DFT results

With B3LYP-D4/C-PCM, we obtain for the second transition state in the aqueous cleavage of the Si-N bond of Si(OH)2-NH in the ring Si(OH)2NH(SiH2NH)2 (a cluster model of silicon nitride) by OH⁻ (3 further explicit waters, etchant at 1 mol/L, associative path; at this point: Si-N breaks and 2 H transfers) a r(Si–N_leaving) of 1.964 Å and an imaginary frequency magnitude of 1084 1/cm.
Calculations on vanadium (V, which isn't a vacancy) on Sn's site in rutile SnO2 in P42/mnm with DD-RSH-CAM (remark: this method missed its lab check on levels) yield a luminescence band width at room temperature for capture of an electron by the defect with charge +1 of 0.70 eV.
With r²SCAN+rVV10, we obtain for a single Cu adatom on the W(110) surface whose outermost layer is one-quarter Sn (remark: not checked against measurements; the added element's arrangement is assumed) a hopping barrier along the easiest diffusion direction of 0.810 eV.
With r²SCAN with HSE06 band edges, we obtain for substitutional hydrogen in C in Fd-3m, #227 (remark: this method missed its lab check) a maximum stable charge state of 1 e and a lowest stable defect charge state of -2 e.
With B3LYP-D4/C-PCM, we obtain for the second transition state in the aqueous oxidation of the Si-Ge bond of SiH(GeH3)(OH)-GeH3 (a cluster model of SiGe) by peracetic acid (3 further explicit waters, etchant at 1 mol/L, multistep oxidation; at this point: 2 H transfers) a r(Si–Ge_leaving) of 2.400 Å and an imaginary frequency magnitude of 345 1/cm.
Calculations on a Cl atom (bonded to Al, and to Si of the surface) of intact adsorbed AlCl3 on bare NiSi(010), in the setting Pnma, whose b is the shortest axis (coverage 0.89 per nm²) with r²SCAN+rVV10 (remark: the thin slab distorts; the surface is metastable, as it has a lower form) yield a Cl–Al bond length of 2.31 Å, a chlorine–silicon bond distance to the surface of 2.29 Å and a Δz above the uppermost heavy atom of the adsorbate-free surface of 2.0 Å.
Calculations on tetragonal (P42/nmc) ZrO2 with Lu on 3.12% of the cation sites and Nb on 3.12% of the cation sites (stress-free, one quasi-random Zr30LuNbO64 cell) with HSE06 on r²SCAN+rVV10 geometries (remark: the same calculation in r2SCAN+rVV10 missed its lab check) yield an energy relative to the polar o-phase (Pca2_1) of 26.5 meV per formula unit.
Calculations on a Zn atom (neighbours O at 1.99, 2.03, 2.08 and 2.09 Å; H at 1.83 Å; nearest metal Zn at 2.93 Å; 1.83 Å from the defect) at interstitial H (charge -1; as H on metal; nearest metals Zn at 1.8 Å, In at 1.9 Å, Zn at 2.7 Å, Ga at 2.7 Å and In at 2.8 Å) in amorphous InGaZnO4 of low density (5.24 g/cm³) with r²SCAN ΔSCF (remark: not checked against measurements; a learned potential made the glass; usually not the lowest form at this charge; includes a lasting rearrangement of the glass; without the cell's charged background, about 0.2 eV higher per unit of positive charge) yield a Zn 2p core-level binding energy shift relative to the Zn average in the defect-free film of -0.37 eV.
With RPBE//PBE0-D3(BJ), we obtain for the gas-phase reaction ZrI4 → ZrI3 + I (remark: not checked against measurements) a ΔH_rxn at 298 K of 302.1 kJ/mol.
Calculations on an isolated system of one neutral nitrogen atom and one neutral argon atom (lowest unrestricted SCF solution located) with scalar-relativistic r²SCAN yield a difference between the numbers of majority- and minority-spin electrons at 0.8 Å of 1, a difference between the numbers of majority- and minority-spin electrons at 0.9 Å of 1, a difference between the numbers of majority- and minority-spin electrons at 1 Å of 1, a difference between the numbers of majority- and minority-spin electrons at 1.1 Å of 1, a difference between the numbers of majority- and minority-spin electrons at 1.2 Å of 1 and a difference between the numbers of majority- and minority-spin electrons at 1.3 Å of 1.
With r²SCAN+rVV10, we obtain for ZrCl4 on CH3-passivated amorphous SiO2 with 4.1 Si-bound CH3 groups per square nanometre (molecular adsorption, coverage 0.69 nm⁻²) (remark: one small patch, and a learned potential made the glass; at best metastable, as a reacted form is lower in r2SCAN+rVV10) a shortest Zr-O bond length between adsorbate and surface of 2.39 Å and a largest change in Zr–Cl bond distance upon adsorption of 0.089 Å.
Calculations on the reaction P=O + H2O → P(OH)-OH of one molecule with one P=O bond in borophosphosilicate glass with three B and two P to 14 Si (modelled as Si28B6P4O75) (at one 1.46 Å bond picked for a low transition state, with the attacked P bonded to 4 O, and the double bond's O to 1 P) with r²SCAN on r²SCAN+rVV10 geometries (remark: not checked against measurements; the glass is a bond-switching model) yield a reactant complex energy with respect to the isolated molecule and the empty glass of 0.00 eV.